First-principles data

## Cu2Al2SO3 (space group Pm)
LDA+U results
remark: doubtful: it includes the strain energy of another functional's geometry
energy of mixing from CuAlO2 and CuAlS2 in the R-3m structure: 148.1 meV/atom